Calculated properties

1. deformation stacking fault I2 on the (0001) basal plane of a random hexagonal close-packed Ru₀.₈₃₃Ir₀.₁₆₇ alloy, in the absence of segregation: r2SCAN (remark: rough) rigid-body expansion along the fault-plane normal 0.08 Å
2. monoclinic ZrO2 (space group P21/c), Ge migration by the interstitial mechanism, path: the lowest for long-range travel within one plane, charge +4: PBEsol (remark: not checked against measurements) activation barrier for hopping 2.55 eV
3. surface-fluorinated α-Al₂O₃(0001), 15.3 F nm⁻², top Al atom (originally bonded to 3 O and 3 F) carrying 1 dmae (the surface has 1 F fewer; dmae = 2-dimethylaminoethoxide), simulation cell with a 1.37 nm² cross-section parallel to the surface: r2SCAN+rVV10 net Bader charge on the Al atom 2.62 e, total Bader charge of the ligands -0.81 e, outward atomic displacement of Al 0.07 Å, minimum Al-surface bond length 1.76 Å, number of bonds still linking the Al atom to the surface 5
4. H-Si(100) surface (2×1, 1 H on each dimer atom), etch step (*Si)2(*SiH)Si(OH) + HF(g) → (*Si)(*SiH)SiF(OH) + *SiH (HF breaking the Si-Si back bond), computational cell spanning 1.18 nm² in the surface plane: HSE06-D3(BJ)//r2SCAN+rVV10 (remark: its k-points omit Γ, so the gap may be too wide) theoretical electronic gap of the starting thin slab model, counting surface states 2.09 eV, position of the slab's highest filled level prior to reaction, with the vacuum level set to zero -5.39 eV, lowest unoccupied level of the slab relative to the vacuum level before reaction -3.30 eV, theoretical thin-slab band gap including surface states at the transition state 2.03 eV, theoretical energy gap Eg of the thin slab with its surface states after reaction, before product desorption 2.21 eV
5. elementary step Ti(CH₃C(CH₂)CH₃)Br₃* → TiBr₃* + CH₃C(CH₂)CH₃* over γ-TiAl(110) with Al termination: optB88-vdW//rev-vdW-DF2 (remark: the same calculation in rev-vdW-DF2 missed its lab check; the barrier may be far too high, as the path may not begin at the reactant's lowest pose; no saddle, as the path falls straight to the products) maximum energy along the proposed reaction path, relative to the adsorbed reactant 0.25 eV
6. a-In–Ga–Zn–O with cation ratio In:Ga:Zn = 1:3:6, O atom (bonded to 3 Ga; 2.87 Å from the defect) at an O vacancy holding one H (charge -1; as H on metal; the missing O was bonded to 2 Ga and 2 Zn; nearest metals Ga at 1.8 Å, Ga at 2.2 Å, Zn at 2.4 Å, Zn at 2.6 Å and Zn at 2.9 Å): HSE06 on r2SCAN geometries (remark: such values missed their lab check; a learned potential made the glass; metals trap two of the electrons, and in HSE06 such forms are almost never as stable as charge +1) oxygen-17 quadrupolar coupling C_Q 6.21 MHz
7. bare W(110) slab, surface W atom (bonded to 10 W, and to In of the adsorbate; level with the adsorbate-free surface's top heavy atom; one of 4 alike) beside reacted InMe3 (split into CH3In (on W) and 2 × CH3 (on W)), 0.88 nm⁻² coverage: RPBE ΔSCF on r2SCAN+rVV10 geometries (remark: its lab check passed, but had no case like this; other products may be lower) binding energy Eb of the tungsten 4f7/2 level with respect to the Fermi energy after calibration to one experimental line 31.02 eV, XPS chemical shift of W 4f7/2 from the substrate component -0.37 eV
8. aluminum nitride, Al_N, charge 0, spin 1, about C3v symmetry, nucleus: N with 4 Al at 1.86 to 1.92 Å, 3.4 Å from the atom with the most spin, mean of 3 alike: HSE06 Np↑ − Np↓ in the atom's PAW sphere 0.012 electrons
9. gas-phase ion-pair formation e⁻ + IrCp(CO)2 → Ir(CO)2⁻ + Cp⁺ + e⁻: B2GP-PLYP-D3(BJ)//ωB97X-D3(BJ) (remark: not checked against measurements) 0 K thermochemical threshold energy 10.20 eV
10. 1.0×10²¹ cm⁻³ Al-doped SiC (polytype 4H, P63mc, C-site dopant fraction 2.08%), r2SCAN cell dimensions of the dopant-free crystal, periodic neutral dopants, h site 4-fold coordinated by Si, local point group 3m, spin-orbit effects excluded: TASK on r2SCAN geometries (remark: not checked against measurements; another form is close in energy, and other methods may prefer it) band velocity relative to the undoped band's (corrected for the array's band folding, valence band, at the level that one hole per dopant would reach) 0.79, retained unfolding weight (valence band, at the level for 1 hole per dopant) 75 %, share of the band on Al (valence band, at the level that one hole per dopant would reach) 0.5 %, share of the band on the replaced atom before doping (valence band, at the level that one hole per dopant would reach) 1.6 %
11. step SiH₄* + Br* → SiH₃* + HBr* on Mo(110) with a preadsorbed Br coverage of 6.2 nm⁻², 1.12 nm² of surface per periodic cell: optB88-vdW//rev-vdW-DF2 (remark: not checked against measurements; an adsorbed state may be short-lived; it may split as it lands) ΔrE for separately adsorbed species 1.38 eV
12. thermal ALD of Ru on Ru(0001) from Ru(acac)2(CO)2, then N2H4, doses: 10 Pa for 2 s then 100 Pa for 10 s, with 5 s purges, acac: acetylacetonate: a mean-field microkinetic model on optB88-vdW//rev-vdW-DF2 (worse than guessing on published processes) (remark: this model missed its lab check; the model has no sink for the precursor's carbon, so any that stays limits growth; self-limited growth) net Ru GPC at 300 °C 2.0 atoms/nm², net Ru GPC at 400 °C 2.2 atoms/nm²
13. reaction [ZnCl(H₂O)₅]⁺ + Cl⁻ ⇌ [ZnCl₂(H₂O)₂] + 3 H₂O in aqueous solution: ωB97M-V/SMD//B3LYP-D4 with 12 explicit outer waters (remark: this method missed its lab check; the method's mean absolute error on like measurements is 1.8 log units) log10 of the complex formation constant at 25 °C 1.0, standard Gibbs free energy of reaction at 25 °C -6.0 kJ/mol
14. initially bare Ni(100), after adsorbing 4.2 S per nm², reaction S(g) → S(surface), 0.96 nm² cell: rev-vdW-DF2//r2SCAN+rVV10 (remark: r2SCAN+rVV10 missed its lab check; its electronic state is in doubt) average reaction energy from zero to this coverage -6.01 eV
15. the reaction SiH3OCH3* → SiH2OCH3* + H* on Si-terminated TaSi2(10-12): harmonic transition-state theory on rev-vdW-DF2 (remark: this method missed its lab check on barriers) log10 of the forward rate coefficient in s⁻¹ at 200 °C 11.6, log10 of the forward rate coefficient in s⁻¹ at 300 °C 11.7, log10 of the forward rate coefficient in s⁻¹ at 400 °C 11.8, log₁₀ of the surface reaction probability per collision from the gas phase at 300 °C 0.0
16. alpha-quartz SiO2 (space group P3221), Y on Si's site, charge -1: r2SCAN (remark: such values missed their lab check) initial-state ΔBE(O 1s) vs. defect-free crystal (single atom at r = 3.9 Å from defect center) -0.71 eV